Simulation summary

Crystal  Space group  Theory  Bulk modulus [GPa]  experiment
Cr3Si-type V₃Pt  -  DFT-PBEsol  240  -
Li₂MgSiS₂Te₂  C2  DFT-PBEsol  37  -
wurtzite MgS  P63mc  DFT-PBEsol  58  MgS (Fm-3m): bulk modulus = 78.9 GPa
Sr₄MgO₅  I4/mmm  MACE-MPA-0 (machine-learned potential)  85  -
CsBe₄Sb₃  P4/mmm  DFT-PBEsol  37  -
U2Ni3Al  P63/mmc  DFT-PBEsol  154  -
Pt₅Ni₇  Cm  SevenNet-0 (machine-learned potential)  218  -
CaIrNi  Imma  PET-OMat-S (machine-learned potential)  128  -